Formula	Space group	Method	Result
Ca-Ga-Al compound Ca3Ga4Al7	C2/m, no. 12	DFT (r2SCAN)	net spin moment 0.0 μ_B/atom
spinel ZnGa2O4	Fd-3m, no. 227	DD-r2SCANH with spin-orbit coupling	excess of the smallest direct bandgap over the fundamental bandgap at the DD-r2SCANH level 0.19 eV
aluminum bismuth antimonide Al2BiSb2	P3m1, no. 156	DFT (r2SCAN)	D_calc 5.43 g/cm3; energy relative to competing phases 16 meV/atom; cohesive energy 3.11 eV atom⁻¹; total DOS at the Fermi energy 0.08 per eV per atom
MgTiWO6	R3	DFT (r2SCAN)	net spin moment 0.0 μ_B/atom